First-principles data

wurtzite AlN with Nd on 8.33% of the cation sites, stress-free, one quasi-random Al44Nd4N48 cell, lowest unconstrained path found for polarization reversal in 48 formula units by HSE06 on r2SCAN+rVV10 geometries (remark: 4f levels left out) => calculated VBM–CBM gap (at the transition state) 4.3 eV
SO2Cl2 on hydroxylated α-Al2O3(0001) with 15.3 bridging OH per nm², undissociated, 0.73 molecules/nm² by HSE06-D3//r2SCAN+rVV10 (remark: not checked against measurements) => E_ads (negative for stable adsorption) -0.57 eV